When pyridine adsorbed on hydroxylated α-Al2O3(1-102), with 4.1 terminal OH and 4.1 bridging OH per nm² (coverage 0.82 per nm², intact) is calculated with RPBE-D3//r2SCAN+rVV10 (remark: not checked against measurements), the electronic adsorption energy ΔE_ads, exothermic negative is -1.39 eV.
When a free-standing wurtzite (P6_3mc) AlN(0001) slab with 6 cation layers (2×2 in-plane supercell, A = 33 Å², 2 OH⁻ added to the positive termination and an equal number of H⁺ to the negative one) is calculated with r2SCAN+rVV10 (remark: not checked against measurements; unsure, as the film's gap is nearly or fully closed in r2SCAN+rVV10; includes the effect of the field from its faces' net charge; the bare film is only metastable), the formation energy per pair of surface charges from the clean film and H₂O (negative when energetically favoured) is -6.142 eV.
We ran HSE06 (relaxed in HSE06) on O interstitial in 3:2:1 (In:Ga:Zn) amorphous In-Ga-Zn oxide (site whose relaxed q = 0 state is a peroxy group, bonds in Å: first O to Ga 1.88 and In 2.26, second O to In 2.10 and 2.24) (remark: a learned potential made the glass; not checked against measurements, and a related check on crystals missed; one site in one model) and found that its correlation energy U is -1.16 eV.
When the reactant complex of the gas-phase ligand exchange MoOF4 + Al(N(CH3)2)3 → MoO(N(CH3)2)F3 + Al(N(CH3)2)2F (singlet state) is calculated with ωB97X-D3(BJ), the molybdenum–fluorine distance for the bond that the reaction cleaves is 1.84 Å, the Mo-F Mayer bond order (bond broken by the reaction) is 0.97, the aluminum–nitrogen distance for the bond that the reaction cleaves is 1.94 Å, the Al-N Mayer bond order (bond broken by the reaction) is 0.58, the Mo–N distance (bond formed in the reaction) is 2.19 Å and the Mayer bond order of the Mo–N bond formed in the reaction is 0.67.
When a selenium dopant on an oxygen site in monoclinic Ga₂O₃ (O site of threefold coordination with two octahedrally coordinated Ga neighbors, +2 charge state, Se displaced off the site, without scattering by free carriers, defect density 1×10^20 cm^-3) is calculated with r2SCAN + T-matrix and Boltzmann transport (remark: this method missed its lab check on dopants that give free carriers; the longest shear waves are probably too slow), the avg. phonon-defect scattering rate (ΔM only, f = 1 THz) is 0.068 ns⁻¹.
When the step along [1-10] on the (110) surface of Ir (space group Fm-3m) (unreconstructed, one layer high, from the vicinal (7 7 -1) surface with terraces 13.4 Å wide) is calculated with RPBE on rescaled PBEsol geometries (remark: rough, as it depends on the slab's thickness; such dipoles came out smaller than the few measured ones), the dipole moment per step-edge period μ_step (positive for a work function decrease) is -0.061 D.
When an N atom (in C7H11NZr; bonded to 2 C and Zr, and to Zr of the surface) of the adsorbed product of the step O-H* + O-Zr(C5H5)(NMe2)2* → (O)2Zr(C5H5)(NMe2)* + HNMe2 (earlier: ZrCp(NMe2)3 binds at O-H and loses NMe2 as HNMe2) on hydroxylated monoclinic ZrO2(-111), with 4.5 bridging OH per nm² (coverage 0.75 per nm²) is calculated with r2SCAN on r2SCAN+rVV10 geometries (remark: the product may have lower forms), the ground-state partial charge on N from Bader analysis is -1.30 e, the Bader charge of N with the core hole (hole charge included) is -1.21 e and the Bader electron gain ΔN of the adsorbate in response to core ionization (overestimates the transferred charge) is 0.25.
When CH₃OH on Mo(321) in the presence of preadsorbed acac (1.8 ligands/nm²) (1.67 nm² cell, acac: acetylacetonate) is calculated with rev-vdW-DF2 (remark: this method missed its lab check on clean surfaces; the layer has a lower arrangement that the search missed; the clean surface's cell may differ in width), the E_ads − E_ads(clean surface), positive if weaker is -0.05 eV.